DFT results

PBEsol run on FeNi5 (Amm2), V_Fe⁰ center, 36-atom cell, Fe-rich finished: defect formation energy = 1.89 eV
MS-PBEl run on Mo3Cr2N5 (P-6m2), C_i⁰ center, 40-atom cell, from the pure elements (remark: doubtful: it includes the strain energy of another functional's geometry) finished: defect formation energy = 4.16 eV
MACE-MPA-0 (machine-learned potential) run on Hf2Ti4In3 (C2/m), Hf_In⁰ center (next to 4 Hf, 2 In and 6 Ti), 27-atom cell, from the pure elements finished: defect formation energy = 0.35 eV
GAM run on HfRh2Zn (Fm-3m), Rh_Hf⁰ center, 32-atom cell, from the pure elements (remark: doubtful: it includes the strain energy of another functional's geometry) finished: defect formation energy = 2.36 eV